Computed values

* Ag1 Fe1 O4 Se1 (P21/c): r2SCAN+U+rVV10 density 5.75 g/cm^3
* As4 Ga2 Si1 Zn1 (I-4): DD-RSH-CAM with spin-orbit coupling calculated smallest vertical gap relative to the band gap Eg, both from DD-RSH-CAM 0.05 eV
* As1 Mn1 Ni1 (P-62m): r²SCAN net magnetic moment μ 0.0 μB/atom
* Cr1 Ru3 (P63/mmc): r²SCAN incompressibility 243 GPa